crystal	symmetry	theory	cell volume per atom [Å³/atom]
BaSrScSbO6	I-4	HSE06 hybrid DFT	13.4